Calculated properties

compound  symmetry  case  theory  remark  strain energy Es [meV/atom]  mean in-plane stress (negative in compression) [GPa]
SrZnO2  R-3m, No. 166  +2% equibiaxial strain in (10-10), other strain components zero  rigid-ion Morse (force field)  doubtful: it relaxed to a cell whose proportions differ from the given one's by over 8%  7.593  2.944